Calculated properties

- triclinic Hf7 O16 Ti1 (P1): r2SCAN lattice thermal conductivity along the a axis at 300 K from the Boltzmann transport equation with r2SCAN 4.86 W/(m K), κ_ph(300 K) parallel to b from the Peierls–Boltzmann equation at the r²SCAN level 4.98 W/(m K), c-axis lattice thermal conductivity at 300 K from the Boltzmann transport equation with r2SCAN 4.35 W/(m K), MFP below which phonons contribute 50% of κ_lat at 300 K (r²SCAN, BTE) 37.8 nm, mean κ_lat at 300 K with no phonon–isotope scattering (r2SCAN phonon BTE) 4.65 W/(m K), four-phonon scattering fraction for heat-carrying modes at 300 K from the Boltzmann transport equation with r2SCAN 7.0 %
- tetragonal Ca3 N4 Si1 Sr1 (I41/a): HSE06 formation energy from the elements -1.0 eV/atom
- NdGa3(BO3)4 (R32): r2SCAN mass density 4.99 g/cc, energy above the convex hull of competing phases 8 meV/atom
- tetragonal Ge1 Hg2 Se4 (I-4): HSE06 computed minimum direct band gap 1.25 eV; vs measured: band gap 1.17 eV (low-temperature tetragonal)
- α-LiAlO2: r²SCANh ε(0) 11
- rhombohedral Ba5 O1 S4 (R-3m): rev-vdW-DF2 mass density 4.63 g/cc, energy above the convex hull of competing phases 51 meV/atom
- rhombohedral Ge1 Ni1 O3 (R-3): HSE06 (remark: without scattering by spins) lattice thermal conductivity along the a axis at 300 K from the Boltzmann transport equation with HSE06 17.67 W/(m K), κ_ph,b (300 K, HSE06 BTE) 17.67 W/(m K), component of the lattice thermal conductivity tensor along c at 300 K (DFT-HSE06, BTE) 15.58 W/(m K), mean phonon thermal conductivity κ_ph at 300 K for isotopically pure material (Boltzmann transport, HSE06) 17.35 W/(m K), HSE06 BTE lattice thermal conductivity κ_L in the best-conducting direction at 300 K 17.67 W/(m K)
- tetragonal La2 Pb1 Te4 (I-42d), temperature: 300: Boltzmann equation in PET-MAD, on a structure that the potential relaxed and DFT didn't mean relative phonon linewidth at 300 K (BTE, machine-learning potential) 10.55 %
- tetragonal As2 Bi1 Pd7 (I4/mmm): r2SCAN magnetization M 0.0 Bohr magnetons per atom
- orthorhombic Al2 O5 V1 (Cmcm): r²SCAN+DMFT at 600 K with no U on the anions, paramagnetic, from the conductivity under 0.5 eV (remark: as a metal, which may be false) DMFT plasma frequency from the optical conductivity below 0.5 eV 0.49 eV
- hexagonal Ga1 Nd1 O3 (P63cm): r2SCAN mass density 6.44 g/cc, energy above the convex hull of competing phases 104 meV/atom; vs measured: Ga1 Nd1 O3 (perovskite, Pnma): density 7.561 g/cm³ (from unit-cell volume)
- trigonal Ag2 Ga1 In1 O4 (P-3m1): HSE06 computed minimum direct band gap 2.76 eV, mass density 7.19 g/cc, energy above the convex hull of competing phases 48 meV/atom
- monoclinic B1 Fe2 Si2 Y2 (C2/m): r2SCAN modulus of elasticity in shear 76 GPa, Young's modulus 182 GPa
- orthorhombic Au2 Se3 (Fdd2): TASK computed offset of the lowest direct gap above the band gap from the TASK meta-GGA 0.14 eV
- Ca4Bi2O (I4/mmm), element: O, hole: whole: r²SCAN, with a whole hole O K-edge energy at the first inflection point (full core hole) 531.5 eV, energy of the first absorption maximum at the oxygen K edge in the full-core-hole (FCH) approximation 532.0 eV, full-core-hole (FCH) O 1s photoabsorption cross section at the lowest-energy peak 1.231 Mb, energy of the strongest O K-edge peak (full core hole) 532.0 eV
- Gd2Co3Ga9 (Cmcm): r2SCAN average volume per atom 16 Å³ per atom